DFT results

P63/mmc Ta2AlC(0001) on C2/c YNbO4(010) | r2SCAN+rVV10 (remark: this method failed a lab check: work of separation) | ideal work of separation (W_sep): 1.92 J/m²
tetragonal Pd4S(001) on cubic Dy2O3(110) | r2SCAN+rVV10 with HSE06 band edges (remark: this method failed a lab check: a barrier's change between two metals on one substrate; 4f levels left out) | Ec − EF at the interface: 2.76 eV | EF − Ev at the interface: 2.73 eV
V6AlGe (Pm-3) | r2SCAN+rVV10 | calculated density: 6.29 g/cm3 | formation energy with respect to competing phases: 51 meV per atom | cohesive energy per atom: 4.96 eV per atom | DOS(EF): 1.09 per eV per atom
orthorhombic SrN6(001)/hexagonal MgMoN2(10-12) stack | r2SCAN+rVV10 | ideal work of separation (W_sep): 0.893 J/m² | minimum atom–atom distance between film and substrate: 2.24 Å | interfacial dipole energy: 0.425 eV
cubic Sr3SnO(111)/hexagonal Ru7B3(0001) stack | r2SCAN+rVV10 | ideal work of separation (W_sep): 3.23 J/m² | minimum atom–atom distance between film and substrate: 2.78 Å | contact potential Vc: -1.78 eV
cubic Ca6Sn2O (Fm-3m) | HSE | electron Fermi-surface complexity factor calculated with the HSE06 hybrid functional: 2.9 | HSE06 electron effective mass along the lightest direction: 0.19 m₀ | HSE06 conduction-band effective mass in the heavy-mass direction: 0.19 m₀ | minimum same-k energy spacing from the lowest conduction band to the next near the conduction band minimum in HSE06: 0.00 eV | assured Fermi surface complexity factor for electrons from HSE06: 2.9 | assured m*_DOS,e (HSE06): 0.39 m₀
tetragonal GeO2(101) with a monoclinic MgV2O6(001) overlayer | r2SCAN+rVV10 with HSE06 band edges | VBM of the film relative to the substrate: -1.35 eV | CBM of the film relative to the substrate: -1.12 eV
cubic Al(100)/cubic MnO(100) stack | r2SCAN+rVV10 (remark: this method failed a lab check: work of separation) | ideal work of separation (W_sep): 1.10 J/m²
cubic ZrO2(111) with a tetragonal YPO4(100) overlayer | r2SCAN+rVV10 with HSE06 band edges | VBM of the film relative to the substrate: -0.456 eV | CBM of the film relative to the substrate: 2.42 eV
cubic Ta(110)/orthorhombic NaAlF4(010) stack | r2SCAN+rVV10 | minimum atom–atom distance between film and substrate: 2.82 Å | interfacial dipole energy: 1.79 eV
P-3m1 Cs2PtC2(10-10) on Fm-3m SrS(100) | r2SCAN+rVV10 | ideal work of separation (W_sep): 0.172 J/m² | minimum atom–atom distance between film and substrate: 3.63 Å | interfacial dipole energy: -0.211 eV
F-43m BN(111)A on C2/c ZnSiO3(100), fit 2 | r2SCAN+rVV10 with HSE06 band edges | VBM of the film relative to the substrate: 2.58 eV | CBM of the film relative to the substrate: 2.82 eV
rhombohedral RhF3(01-12)/orthorhombic LaBO3(101) stack | r2SCAN+rVV10 | ideal work of separation (W_sep): 1.47 J/m² | minimum atom–atom distance between film and substrate: 2.02 Å | interfacial dipole energy: 3.00 eV
hexagonal MnBi(10-10) on cubic KI(110) | r2SCAN+rVV10 with HSE06 band edges (remark: this method failed a lab check: a barrier's change between two metals on one substrate) | Ec − EF at the interface: 1.92 eV | EF − Ev at the interface: 2.79 eV
Pm-3m PdCu3(100) on P-421m AgYTe2(001) | r2SCAN+rVV10 with HSE06 band edges (remark: this method failed a lab check: a barrier's change between two metals on one substrate) | Ec − EF at the interface: 0.568 eV | EF − Ev at the interface: 0.868 eV
orthorhombic Ca2Al2O5(010) with a tetragonal ZrO2(100) overlayer | r2SCAN+rVV10 with HSE06 band edges | VBM of the film relative to the substrate: -0.493 eV | CBM of the film relative to the substrate: -0.0890 eV
cubic Rb2TeCl6(110) with a cubic BeSe(110) overlayer | r2SCAN+rVV10 with HSE06 band edges | VBM of the film relative to the substrate: 1.97 eV | CBM of the film relative to the substrate: 2.23 eV
InAs/In0.75Ga0.25As heterostructure on In0.6875Ga0.3125As(001) | HSE06 with spin–orbit coupling | CBM of the second layer relative to the first layer: 0.0365 eV | VBM of the first layer relative to the second layer: 0.0767 eV | theoretical band gap of the first layer: 0.318 eV | theoretical band gap of the second layer: 0.431 eV
cubic HoTl(110)/monoclinic HfZrO4(001) [ferroelectric hafnia (100)] stack, coincidence cell 4 | r2SCAN+rVV10 (remark: this method failed a lab check: work of separation) | ideal work of separation (W_sep): 2.03 J/m²
orthorhombic Ni2Si(101)/trigonal CaCd2P2(0001) stack | r2SCAN+rVV10 | minimum atom–atom distance between film and substrate: 2.21 Å | interfacial dipole energy: 1.33 eV
I4/mmm VNi3(001) on I41/a BaWO4(112), fit 2 | r2SCAN+rVV10 (remark: this method failed a lab check: work of separation) | ideal work of separation (W_sep): 2.11 J/m²
P6/mmm YCo5(11-21) on F-43m HfPdSn(100) | r2SCAN+rVV10 with HSE06 band edges (remark: this method failed a lab check: a barrier's change between two metals on one substrate) | Ec − EF at the interface: 0.382 eV | EF − Ev at the interface: 0.199 eV
In0.5Ga0.5P/Al0.5Ga0.5As0.75P0.25 heterostructure on GaAs(001) | HSE06 with spin–orbit coupling | CBM of the second layer relative to the first layer: 0.0847 eV | VBM of the first layer relative to the second layer: -0.125 eV | theoretical band gap of the first layer: 1.94 eV | theoretical band gap of the second layer: 1.90 eV
cubic Ag(111)/orthorhombic La3TaO7(110) stack | r2SCAN+rVV10 (remark: this method failed a lab check: work of separation) | ideal work of separation (W_sep): 0.711 J/m²
cubic LaSn3(110)/cubic Co2FeGa(110) stack, coincidence cell 2 | r2SCAN+rVV10 | ideal work of separation (W_sep): 2.08 J/m² | minimum atom–atom distance between film and substrate: 2.52 Å | contact potential Vc: -1.44 eV
cubic TlBr(110)/hexagonal WSe2(0001) stack | r2SCAN+rVV10 | ideal work of separation (W_sep): 0.309 J/m² | minimum atom–atom distance between film and substrate: 3.50 Å | interfacial dipole energy: 0.123 eV
cubic Ca(111) on cubic CeO2(111) | r2SCAN+rVV10 with HSE06 band edges (remark: this method failed a lab check: a barrier's change between two metals on one substrate) | Ec − EF at the interface: 0.657 eV | EF − Ev at the interface: 2.82 eV
Fm-3m Au(110) on F-43m NbFeSb(110) | r2SCAN+rVV10 with HSE06 band edges (remark: this method failed a lab check: a barrier's change between two metals on one substrate) | Ec − EF at the interface: 0.717 eV | EF − Ev at the interface: 0.539 eV
cubic NbN(100)/orthorhombic Cu2MgSiSe4(010) stack | r2SCAN+rVV10 (remark: this method failed a lab check: work of separation) | ideal work of separation (W_sep): 0.843 J/m²
I4/mmm In(001) on Pnma Co2Si(100), fit 4 | r2SCAN+rVV10 | ideal work of separation (W_sep): 2.98 J/m² | minimum atom–atom distance between film and substrate: 2.51 Å | contact potential Vc: 0.00219 eV
CdCl2/ZrSeS heterobilayer | r2SCAN+rVV10 with HSE06 band edges | CBM of the top layer relative to the bottom layer: 1.36 eV
tetragonal CoPt(100)/monoclinic Al2O3(100) stack | r2SCAN+rVV10 | minimum atom–atom distance between film and substrate: 2.27 Å | interfacial dipole energy: 0.758 eV